Calculated properties

crystal, space group, case, theory, energy relative to the unstrained cell [meV/atom], "mean in-plane stress, positive in tension [GPa]"
Ta2MoO8, "Cmm2, no. 35", +2.4% (100) biaxial strain, SevenNet-l3i5 (machine-learned potential), 14.66, 6.244